First-principles data

compound & space group & case & method & remark & spin-up minus spin-down p occupation in the atom's PAW sphere [electrons] \\
\hline
α-aluminium oxide & - & complex of Al-site Zr and Al-site La, charge +2, spin 1/2, about C1 symmetry, nucleus: O with 3 Al at 1.87 to 1.94 Å, 1 O at 2.09 Å and 1 La at 2.21 Å, 2.09 Å from the atom with the most spin & HSE06 hybrid DFT & - & 0.321 \\
m-hafnium dioxide & - & Hf-site Ir, charge +2, spin 3/2, about C1 symmetry, nucleus: O with 1 Ir at 1.93 Å and 2 Hf at 2.13 Å, 1.93 Å from the atom with the most spin & HSE06 hybrid DFT & the ground state is unsure & 0.099 \\
β-trisilicon tetranitride & - & Si-site Ir, charge -1, spin 1, about Cs symmetry, nucleus: N with 3 Si at 1.71 to 1.75 Å, 4.51 Å from the atom with the most spin, mean of 2 alike & HSE06 hybrid DFT & the ground state is unsure & 0.007 \\
wurtzite GaN & P63mc & B on Ga's site next to Be on Ga's site, charge 0, spin 1/2, about Cs symmetry, nucleus: N with 1 B at 1.60 Å and 2 Ga at 2.01 Å, with the most spin & HSE06 hybrid DFT & - & 0.529 \\